Simulation summary

amorphous InGaZnO4 with 6.9 OH per nm², gain peak (mostly the wag of CH2 bonded to C and O) in the infrared difference spectrum (after less before, reacting groups only, field normal to the surface, 20 cm-1 line width) of the step O-H* + Si(OEt)4 → O-Si(OEt)3* + EtOH, 1.2 nm² cell by r2SCAN+rVV10 (remark: not checked against measurements; one small patch, and a learned potential made the glass; the product may have lower forms) => infrared intensity gained (per cell, as that of one line of the same height) 4.4 km/mol
interstitially incorporated H close to where an amorphous Al2O3 film meets a single layer of MoS2, 0.4 Å into the monolayer MoS2 from interface 2, bonded to 1 O at charge +1, bonded to 1 Al at charge -1, Fermi level at the VBM of monolayer MoS2, against H2 molecules by HISS (remark: one site in one model; not checked against measurements) => formation energy (charge 0) 1.38 eV
Ru (P63/mmc, hexagonal), Al-Ti complex formed by replacing two Ru atoms with one Al and one Ti, cell with 96 lattice sites, actual separation 4.23 Å, nominal site separation 4.27 Å, 3 mutual host neighbours by PBEsol on rescaled r2SCAN geometries (remark: the same calculation in r2SCAN missed its lab check on indium's pairs in Cu and Ag) => binding energy (positive if they attract) -0.330 eV
wurtzite AlN, Sr-on-Al substitution (Sr_Al), charge 0, spin 1/2, about Cs symmetry, nucleus: Al with 4 N at 1.87 to 1.90 Å, 4.48 Å from the atom with the most spin, mean of 2 alike by DD-PBE0 on HSE06 geometries => quadrupole coupling eQVzz/h of ²⁷Al -2.83 MHz, net spin on the atom (in its Voronoi cell) 0.005 electrons
amorphous Ga-Zn mixed oxide with a molar Ga-to-Zn ratio of 1:2, Zn atom (neighbours O at 1.87, 1.88 and 1.99 Å; nearest metal Zn at 2.84 Å; 2.83 Å from the defect) at an O vacancy (charge +2; the missing O was bonded to 2 Ga and 1 Zn; nearest metals Zn at 2.8 Å, Ga at 2.9 Å, Ga at 3.0 Å, Zn at 3.0 Å and Ga at 3.3 Å) by LAK ΔSCF on r2SCAN geometries (remark: not checked against measurements; a learned potential made the glass; includes a lasting rearrangement of the glass; without the cell's charged background, about 0.2 eV higher per unit of positive charge) => core-level Zn 2p binding-energy shift (relative to its element's mean in the defect-free film) 0.73 eV
HfO2 (Pca21), Sc on Hf's site next to Ta on Hf's site, in its lowest form at each charge by HSE06 hybrid DFT (remark: the supercell may bias an open shell's anisotropy; not checked against measurements) => change in formation energy at a hydrostatic volume change of -1.5% (charge +1, Fermi level at the valence band top) -58 meV, change in formation energy at a hydrostatic volume change of +1.5% (charge +1, Fermi level at the valence band top) 42 meV, change in formation energy at -2% biaxial strain in the (001) plane (charge +1, Fermi level at the valence band top) -163 meV, change in formation energy at +2% biaxial strain in the (001) plane (charge +1, Fermi level at the valence band top) 68 meV, change in formation energy at -1% strain under uniaxial stress along [100] (charge +1, Fermi level at the valence band top) -16 meV, change in formation energy at +1% strain under uniaxial stress along [100] (charge +1, Fermi level at the valence band top) 3 meV
Mo2C (Pbcn, orthorhombic), one N atom captured by the C monovacancy, N coordination: 6 Mo, incl. E_f(V_C) vs. elemental C, N source: NH3, H2 released by r2SCAN+rVV10 on rescaled r2SCAN geometries (remark: not checked against measurements) => solution energy (without zero-point energy) 0.46 eV, solution energy (with zero-point energy from r2SCAN) 0.03 eV
4H-SiC, F–P defect pair (F_C–P_C), 4H polytype, charge +1, spin 1/2, on the quasi-cubic site of C and the quasi-cubic site of C, about C1 symmetry, nucleus: C with 4 Si at 1.88 to 1.89 Å, 4.95 Å from the atom with the most spin by r2SCAN on HSE06 geometries => net spin on the atom (in its Voronoi cell) 0.038 electrons